We ran ωB97M-V with measured sublimation enthalpies and rev-vdW-DF2's formation energy of the solid on the reaction CoCp(CO)2(g) + Si2H6(g) → CoSi2(s) + CpH(g) + 2 CO(g) + 5/2 H2(g) (remark: this method missed its lab check) and found that its change in enthalpy on reaction, ΔH, at 298 K is -2.02 eV. When the reaction 7/2 Ti(N(CH3)2)2Cl2(g) + 1/2 Si2Cl6(g) → TiSi(s) + 5/2 TiCl4(g) + 7 CH3NCH2(g) + 7/2 H2(g) is calculated with ωB97M(2) with measured sublimation enthalpies and rev-vdW-DF2's formation energy of the solid (remark: the same calculation in ωB97M-V missed its lab check), the change in enthalpy on reaction, ΔH, at 298 K is 9.49 eV. When the reaction Cu(hfac)2(g) + 2 Al(CH3CH(CH2)CH3)3(g) → CuAl2(s) + 3/2 CF3CHCHC(CF3)O(g) + 6 CH3C(CH2)CH3(g) + 5/2 CO(g) + H2(g) + 3 HF(g) (hfac: hexafluoroacetylacetonate) is calculated with ωB97M-V with measured sublimation enthalpies and rev-vdW-DF2's formation energy of the solid (remark: this method missed its lab check), the change in enthalpy on reaction, ΔH, at 298 K is 3.54 eV. When the reaction Mo((CH3)3CN)2(N(CH3)2)2(g) + 5 SiHCl3(g) → MoSi2(s) + 3 SiCl4(g) + 2 CH3C(CH2)CH3(g) + 4 HCN(g) + 6 H2(g) + 3 HCl(g) is calculated with ωB97M(2) with measured sublimation enthalpies and rev-vdW-DF2's formation energy of the solid (remark: the same calculation in ωB97M-V missed its lab check), the change in enthalpy on reaction, ΔH, at 298 K is 7.24 eV. When the reaction Sc(N(CH3)2)3(g) + SiH4(g) → ScSi(s) + CH3NCH2(g) + 2 HCN(g) + 7/2 H2(g) + 2 CH4(g) is calculated with ωB97M-V with measured sublimation enthalpies and rev-vdW-DF2's formation energy of the solid (remark: this method missed its lab check), the change in enthalpy on reaction, ΔH, at 298 K is 1.76 eV. When the reaction MoCp2Cl2(g) + 2/3 BH3(g) → Mo(s) + 2 CpH(g) + 2/3 BCl3(g) is calculated with ωB97M-V with measured sublimation enthalpies (remark: this method missed its lab check), the change in enthalpy on reaction, ΔH, at 298 K is -1.08 eV. When the reaction Pt(CH3)2(cod)(g) + 10 (CH3)2NNH2(g) → Pt(s) + 10 CH3NCH2(g) + 10 HCN(g) + 19 H2(g) (cod: 1,5-cyclooctadiene) is calculated with CCSD(T) with measured sublimation enthalpies, the change in enthalpy on reaction, ΔH, at 298 K is 12.01 eV. We ran CCSD(T) with measured sublimation enthalpies on the reaction Ru(cymene)(chd)(g) + 5 CH3CH2OH(g) → Ru(s) + 5 CH3CHO(g) + 8 C2H4(g) (chd: 1,3-cyclohexadiene, cymene: p-cymene) and found that its change in enthalpy on reaction, ΔH, at 298 K is 6.69 eV. When the reaction Co(acac)2(g) + 8 O2(g) → Co(s) + 10 CO2(g) + 7 H2(g) (acac: acetylacetonate) is calculated with ωB97M-V with measured sublimation enthalpies (remark: this method missed its lab check), the change in enthalpy on reaction, ΔH, at 298 K is -31.86 eV. We ran ωB97M-V with measured sublimation enthalpies on the reaction Rh(acac)3(g) + 3/2 chd(g) → Rh(s) + 3 Hacac(g) + 3/2 C6H6(g) (Hacac: acetylacetone (enol), acac: acetylacetonate, chd: 1,3-cyclohexadiene) (remark: this method missed its lab check) and found that its change in enthalpy on reaction, ΔH, at 298 K is -1.55 eV. We ran ωB97M-V with measured sublimation enthalpies on the reaction Ni(CH2CHCH2)Cp(g) + 21 O3(g) → Ni(s) + 8 CO2(g) + 21 O2(g) + 5 H2O(g) (remark: this method missed its lab check) and found that its change in enthalpy on reaction, ΔH, at 298 K is -87.02 eV. When the reaction WCl6(g) + 2 SiCl4(g) + 7 H2(g) → WSi2(s) + 14 HCl(g) is calculated with CCSD(T) with measured sublimation enthalpies and rev-vdW-DF2's formation energy of the solid, the change in enthalpy on reaction, ΔH, at 298 K is 4.58 eV. We ran ωB97M(2) with measured sublimation enthalpies and rev-vdW-DF2's formation energy of the solid on the reaction Ta((CH3)3CN)(N(CH3)2)3(g) + 3 [Al(CH3)2Cl]2(g) → Al3Ta(s) + 3 Al(CH3)Cl2(g) + CH3C(CH2)CH3(g) + 3 CH3NCH2(g) + 5/4 C2H4(g) + HCN(g) + 3/2 H2(g) + 11/2 CH4(g) (remark: the same calculation in ωB97M-V missed its lab check) and found that its change in enthalpy on reaction, ΔH, at 298 K is 8.35 eV. We ran ωB97M(2) with measured sublimation enthalpies on the reaction W((CH3)3CN)2(N(CH3)2)2(g) + 12 HCOOH(g) → W(s) + 24 CO(g) + 27 H2(g) + 2 N2(g) (remark: the same calculation in ωB97M-V missed its lab check) and found that its change in enthalpy on reaction, ΔH, at 298 K is 22.57 eV. We ran ωB97M(2) with measured sublimation enthalpies and rev-vdW-DF2's formation energy of the solid on the reaction 2 Ti(N(CH3)2)2Cl2(g) + 2 SiH4(g) → TiSi2(s) + TiCl4(g) + 4 CH3NCH2(g) + 6 H2(g) (remark: the same calculation in ωB97M-V missed its lab check) and found that its change in enthalpy on reaction, ΔH, at 298 K is 4.81 eV. We ran CCSD(T) with measured sublimation enthalpies on the reaction Ir(CH2CHCH2)(CO)3(g) + 1/2 O3(g) → Ir(s) + CH2CCH2(g) + 3 CO(g) + 1/2 O2(g) + 1/2 H2O(g) and found that its change in enthalpy on reaction, ΔH, at 298 K is 0.50 eV.